Calculations on tetragonal (P42/nmc) Hf0.5Zr0.5O2 with Sm on 12.5% of the cation sites and compensating vacancies on 3.12% of the O sites (stress-free, one quasi-random Hf14Zr14Sm4O62 cell) with r2SCAN+rVV10 (remark: the tetragonal cell is distorted, and is tetragonal only on average; nearer to cubic than to tetragonal) yield an average QTAIM atomic charge of Sm of 2.21 e, an average QTAIM atomic charge of Hf of 2.73 e, an average QTAIM atomic charge of Zr of 2.69 e and an average QTAIM atomic charge of O of -1.37 e.